First-principles data

## Sc₄Pd₂AgGa (R3̄m)
r²SCAN results
absorptive part of the interband relative permittivity at 0.5 eV: 90
absorptive part of the interband relative permittivity at 0.75 eV: 29
absorptive part of the interband relative permittivity at 1 eV: 13
absorptive part of the interband relative permittivity at 1.25 eV: 8.5
absorptive part of the interband relative permittivity at 1.5 eV: 7.5
absorptive part of the interband relative permittivity at 2 eV: 7.0

## Sc3Ni2Zn9 (Immm)
r²SCAN results
absorptive part of the interband relative permittivity at 0.5 eV: 96
absorptive part of the interband relative permittivity at 0.75 eV: 56
absorptive part of the interband relative permittivity at 1 eV: 39
absorptive part of the interband relative permittivity at 1.25 eV: 29
absorptive part of the interband relative permittivity at 1.5 eV: 22
absorptive part of the interband relative permittivity at 2 eV: 14

## Sc₂AuGe₂ (P4/mbm)
r²SCAN results
absorptive part of the interband relative permittivity at 3 eV: 13
absorptive part of the interband relative permittivity at 5 eV: 8.7

## Ca8Pd3Pt2 (Cmmm)
r²SCAN results
absorptive part of the interband relative permittivity at 3 eV: 4.1
absorptive part of the interband relative permittivity at 5 eV: 3.9

## Cu₆MgS₆ (R3̄m)
r²SCAN results
absorptive part of the interband relative permittivity at 0.5 eV: 21
absorptive part of the interband relative permittivity at 0.75 eV: 6.2
absorptive part of the interband relative permittivity at 1 eV: 3.4
absorptive part of the interband relative permittivity at 1.25 eV: 2.4
absorptive part of the interband relative permittivity at 1.5 eV: 0.90
absorptive part of the interband relative permittivity at 2 eV: 1.8

## Fe₅Pt₄ (I4/mmm)
r²SCAN results
absorptive part of the interband relative permittivity at 3 eV: 15
absorptive part of the interband relative permittivity at 5 eV: 6.9

## LaPd7Zn5 (Imm2)
r²SCAN results
absorptive part of the interband relative permittivity at 3 eV: 13
absorptive part of the interband relative permittivity at 5 eV: 5.9

## Pd₁₂InSb₃ (P4/mmm)
r²SCAN results
absorptive part of the interband relative permittivity at 0.5 eV: 39
absorptive part of the interband relative permittivity at 0.75 eV: 29
absorptive part of the interband relative permittivity at 1 eV: 38
absorptive part of the interband relative permittivity at 1.25 eV: 40
absorptive part of the interband relative permittivity at 1.5 eV: 44
absorptive part of the interband relative permittivity at 2 eV: 33